Computed values

[a mean-field microkinetic model on r2SCAN+rVV10//rev-vdW-DF2 (worse than guessing on published processes)] thermal atomic layer deposition of Mo on Mo(110) from Mo(C6H6)(CO)3 and H2, with Mo(C6H6)(CO)3 dosed first, doses: 10 Pa for 2 s then 100 Pa for 10 s, with 5 s purges (remark: this model missed its lab check; the model has no sink for the precursor's carbon, so any that stays limits growth; no growth of Mo, with solid MoC favoured; that may be false, as this functional puts deposition too far uphill; the precursor alone deposits more if its residues can form a compound): net areal density of Mo atoms added per cycle at 400 °C = 0.078 atoms/nm²